At the r2SCAN level, an O atom (bonded to 3 In; 2.83 Å from the defect) at an O vacancy holding two H (charge +2; as one H on metal and a hydroxyl; the missing O was bonded to 3 In and 1 Zn; nearest metals In at 2.1 Å, In at 2.1 Å, In at 2.6 Å, Zn at 2.9 Å and In at 3.2 Å) in amorphous In-Zn oxide (In:Zn = 2:1) (remark: such values missed their lab check; a learned potential made the glass) shows a ¹⁷O NMR quadrupolar coupling parameter C_Q of 5.27 MHz and a η (EFG) of 0.71. At the HSE06 (partly with r²SCAN force constants) + T-matrix and Boltzmann transport level, a gold dopant on a carbon site in beta-SiC (q = +1, defect density 1×10²⁰ cm⁻³, RTA at 300 K, without phonon-carrier scattering) (remark: the same calculation in r2SCAN missed its lab check on dopants that give free carriers; the defect's scattering is probably a little low; rough, as its electronic state depends on the k-points; the force constants are rough) shows a frequency up to which the spectral thermal conductivity integrates to 50% of κ_lat of 5.5 THz and a phonon MFP Λ at κ_cum/κ_L = 50% of 110 nm. At the optB88-vdW//rev-vdW-DF2 level, the reaction Al(N(CH3)2)2(Cp)* → Al(N(CH3)2)2* + (Cp)* on Al/Cu-terminated θ-CuAl2(101) (remark: this method puts whole depositions too far uphill; the surface itself rearranges) shows a ΔE_rxn (species adsorbed separately) of 0.16 eV. According to LAK on r²SCAN geometries, an O atom (bonded to 1 In and 2 Ga; 3.94 Å from the defect) at an O vacancy (charge +2; the missing O was bonded to 1 In and 2 Ga; nearest metals In at 2.4 Å, Ga at 2.5 Å, Ga at 2.6 Å, Ga at 2.8 Å and Ga at 3.2 Å) in non-crystalline In-Ga oxide of metal composition In:Ga = 1:2 (remark: such values missed their lab check; a learned potential made the glass; includes a lasting rearrangement of the glass) has a ¹⁷O NMR quadrupolar coupling parameter C_Q of 4.91 MHz. According to HSE06//r²SCAN+rVV10, initially clean amorphous Al2O3 with 5.4 O atoms per nm² each replaced by 2 Br (1.11 nm² surface cell) (remark: a rebuilt layer, which a real surface needn't reach; one patch of a glass that a learned potential made; the slab may be too thin) has a surface-modification-induced change in vacuum level relative to the electrostatic potential at the slab center of 1.41 eV. At the PBEsol (partly with r²SCAN force constants) + T-matrix level, a tungsten substitutional in cubic diamond (C) (charge state +2, W relaxed off-center) (remark: not checked against measurements; from a small supercell, whose images affect the defect strongly) shows a lowest phonon resonance frequency (sharp or broad resonance) in the scattering phase shifts of 5.3 THz. At the r²SCAN+rVV10 level, the ligand transfer F* + Zn(CH3)2 → CH3* + ZnF(CH3), which hands CH3 to a top In atom (originally bonded to 6 F) on (01-12) surface of InF3 (1.17 nm² surface cell) (remark: the saddle may be that of another motion) shows a zero-point energy contribution to the activation energy from the adsorbed state of 0.00 eV and a zero-point energy correction to the transition-state energy, relative to the separated reactants of 0.00 eV. According to LC-ωPBE-D3(BJ)/SMD//B3LYP-D4, the aqueous cleavage of the Ge-Ge bond of GeH(GeH3)2-GeH3 (a cluster model of germanium) by water (helped by H3PO4) (3 further explicit waters, etchant at 1 mol/L, direct path with no adduct) (remark: this method missed its lab check; rough, as its top isn't a saddle; ωB97M-V's barriers for Ge and SiGe are far above those from measured etch rates) has an activation free energy at 25 °C (largest rise from the reactants or any earlier minimum) of 197.9 kJ mol⁻¹ and a log10 of the per-bond transition state theory rate in s⁻¹ at 25 °C in 1 M etchant of -21.9. According to r2SCAN, an isolated 3.1 nm thick (0001) slab of IrAl3 (P63/mmc) (24 atomic layers thick, Al termination on both sides, each cut 1.32 Å above the adjacent Al/Ir plane, at 300 K, current ∥ [11-20], atomic-sphere projection) (remark: magnetic here, unlike the bulk, perhaps spuriously) has a relative contribution of atomic layer 1 from the top (aluminum) to the ballistic conductance of 3.4 %, a fraction of the ballistic conductance carried by layer 2 from the top (Al/Ir) of 15.0 %, a relative contribution of atomic layer 3 from the top (aluminum) to the ballistic conductance of 1.3 %, a relative contribution of atomic layer 4 from the top (aluminum) to the ballistic conductance of 0.8 %, a fraction of the ballistic conductance carried by layer 5 from the top (Al/Ir) of 8.0 % and a relative contribution of atomic layer 6 from the top (aluminum) to the ballistic conductance of 0.7 %. According to r2SCAN, AlTi (P4/mmm) (L1_0 structure, uniaxial compression along [110], other stresses relaxed) has a strain energy at 12% compressive strain of 168.4 meV atom⁻¹. At the r²SCAN+rVV10 level, a palladium dopant on an aluminum site in ordered Ga0.5Al0.5Sb (P-4m2) (atomically ordered alloy) shows a nearest-neighbour distance d_NN of Pd (neighbour: Sb), charge 0 of 2.58 Å, a Pd off-site displacement, q = 0 of 0.09 Å, a nearest-neighbour distance d_NN of Pd (neighbour: Sb), charge -1 of 2.58 Å, a Pd off-site displacement, q = -1 of 0.09 Å, a nearest-neighbour distance d_NN of Pd (neighbour: Sb), charge -2 of 2.57 Å and a Pd off-site displacement, q = -2 of 0.04 Å. At the r²SCAN+rVV10 level, an unsupported (0001) film of hexagonal (P-3m1) La2O3, 6 cation layers thick (Miller indices w.r.t. a = 3.9, b = 3.9, c = 6.1 Å, 2 by 2 supercell, clean, 1 Y_La per 53 Å², dopants in the middle of the film) (remark: not checked against measurements) shows a mean change on doping in the bond vectors of cation layer 1, counted from the surface, mean of both faces of 0.03 Å, a mean change on doping in the bond vectors of cation layer 2, counted from the surface, mean of both faces of 0.03 Å and a mean change on doping in the bond vectors of cation layer 3, counted from the surface, mean of both faces of 0.10 Å. At the r²SCAN+rVV10//rev-vdW-DF2 level, the elementary step SiH3Cl* → SiH2Cl* + H* on the Si termination of Mo3Si(110) at 17.0 nm⁻² O precoverage (surface cell area 1.35 nm²) (remark: the same calculation in rev-vdW-DF2 missed its lab check on clean surfaces' barriers; the surface itself rearranges; the layer rearranges into a lower form than its reference; it may split as it lands; the layer has a lower arrangement that the search missed; counts from the reactant's rearranged layer; the top may be too high, as its layer is in a higher form than the reactant's; the search may have missed a lower arrangement of the layer; may include a further rebuilding of the surface; only an estimate, as no saddle converged) shows an E_a from the adsorbed reactant of 4.65 eV. According to r²SCAN+rVV10//rev-vdW-DF2, the reaction SiCl4* → SiCl3* + Cl* on Si-terminated PtSi(011) (axes b < a < c) precovered with 5.1 Cl per nm² (surface cell area 1.58 nm²) (remark: the same calculation in rev-vdW-DF2 missed its lab check on clean surfaces' barriers; the surface itself rearranges; the layer rearranges into a higher form than its reference, and a lower one may exist; the barrier may be too high, as the path starts above the reactants' lowest state) has a reverse barrier height, E_b,rev, from products at infinite separation on the surface of 0.77 eV. According to HISS, Ge on Ga's site next to a vacancy of N in wurtzite GaN (P63mc) (net spin 0 μB at charge +2 and 1 μB at charge +1, in a metastable form at charge +1) (remark: the pair isn't bound at some charges; this method missed its lab check) has a double donor level (2+/+) above E_v of 2.74 eV and a double donor level (2+/+) below E_c of 1.31 eV. At the r2SCAN level, a Ga atom (neighbours O at 1.81, 1.86, 1.88 and 1.98 Å; nearest metal Ga at 2.78 Å; 2.11 Å from the defect) at an O vacancy (charge +2; the missing O was bonded to 1 In and 2 Ga; nearest metals Ga at 2.1 Å, Ga at 2.3 Å, In at 3.2 Å, In at 3.4 Å and Ga at 3.5 Å) in a-InGaZnO (In:Ga:Zn = 1:2:1) (remark: such values missed their lab check; a learned potential made the glass; the structure isn't a minimum in HSE06; includes a lasting rearrangement of the glass) shows a quadrupole interaction constant C_Q of the ⁷¹Ga nucleus of 32.9 MHz and a η (EFG) of 0.26. At the B3LYP-D4/C-PCM level, the second transition state in the aqueous cleavage of the Ge-N bond of GeF3-NH2 (a cluster model of the oxidised surface of a nitride of Ge) by HCl (3 further explicit waters, etchant at 1 mol/L, its parts already together, associative path; at this point: H transfer) shows a Ge–N distance to the leaving group of 1.870 Å and a magnitude of the unstable-mode frequency of 567 cm⁻¹. At the r2SCAN level, an O atom (bonded to 2 Ga and 2 Zn; 2.47 Å from the defect) (the lower in coupling of 2 such) at an O vacancy with one H 2.5 Å away (charge -1; as H on metal; the missing O was bonded to 2 Ga and 2 Zn; the metals nearest to the vacant site are Zn at 1.6 Å, Ga at 2.1 Å, Ga at 2.2 Å, Zn at 2.4 Å and Ga at 3.6 Å) in non-crystalline Ga-Zn oxide of metal composition Ga:Zn = 2:1 (remark: such values missed their lab check; a learned potential made the glass; metals trap two of the electrons) shows a ¹⁷O NMR quadrupolar coupling parameter C_Q of -3.11 MHz and a η (EFG) of 0.39. According to HSE06, amorphous gallium zinc oxide (1:1 Ga:Zn) with one O replaced by F (mean over 4 sites with 2 Ga around the defect's anion, Fermi level at the conduction band minimum, against ½F2 and ½O2) (remark: a learned potential made the glass; not checked against measurements) has an energy required to form the defect in charge state +1 of 0.13 eV. According to HSE06 on r²SCAN geometries, Ge substituting for As at the As core of a 90° Shockley partial in GaAs (F-43m) (Burgers vector 1/6⟨112⟩, line along ⟨110⟩, glide plane (111), core structure: glide set, with the double-period reconstruction, one defect per 16.0 Å of line) (remark: the same calculation in r2SCAN missed its lab check in Si; includes the potential of a charged line, which depends on the cell) has a binding energy to the dislocation (positive = attractive) at a Fermi level 0.25 eV above the VBM of 0.95 eV and a binding energy to the dislocation (positive = attractive) at a Fermi level 1.11 eV above the VBM of 0.95 eV. At the HSE06 (relaxed in HSE06) + transition-state theory with r²SCAN prefactors level, H interstitial in amorphous In-W-O (In:W = 5:1) (remark: a learned potential made the glass; the activation energy is too high, to judge by measurements on In-Ga-Zn oxides) shows a SD over samples of the activation energy for defect diffusion (charge +1, 100–400 °C) of 0.24 eV. According to PBEsol ΔSCF on r²SCAN geometries, a zirconium dopant on a gallium site complexed with a hydrogen interstitial in β-Ga2O3 (charge 0, on the Ga site with 6 O at 1.94 to 2.07 Å, atom: Zr with 1 H at 2.03 Å and 6 O at 2.05 to 2.29 Å, part of the defect) (remark: such values missed their lab check, which had only other elements) has a Zr 3d XPS chemical shift vs. Zr on the Ga site (q = +1) of -0.82 eV. According to HSE06 ΔSCF on r²SCAN geometries, a Ga atom (neighbours O at 1.81, 1.83, 1.83 and 1.84 Å; nearest metal In at 2.94 Å; 3.94 Å from the defect) at an O vacancy (charge +2; the missing O was bonded to 1 In and 2 Ga; nearest metals Ga at 2.2 Å, In at 2.2 Å, Ga at 2.8 Å, Zn at 3.0 Å and In at 3.1 Å) in a-InGaZnO (In:Ga:Zn = 2:3:1) (remark: not checked against measurements; a learned potential made the glass; without the cell's charged background, about 0.2 eV higher per unit of positive charge) has a XPS chemical shift ΔE_b of the Ga 2p level relative to its mean in the defect-free film of -0.22 eV. According to HSE06, O_i near Al2O3/Ga-terminated GaAs(001) (0.5 Å into the GaAs from interface 2, the lower cation-terminated (001) face of GaAs against Al2O3, bonded to 1 As + 1 Ga at charge 0, bonded to 1 Al + 2 Ga at charge -2, Fermi level at the VBM of GaAs, against O2 molecules) (remark: one site in one model; not checked against measurements) has a formation energy of the 0 charge state of -1.22 eV.